LiCaCu4 [Cmmm], Zr substituting for Ca, under +0.5% of biaxial strain in the (100) plane ({11-20} on the underlying hexagonal axes), 25% Zr | r2SCAN meta-GGA | density of states within about 0.4 eV of the Fermi energy: 0.464 states/eV per atom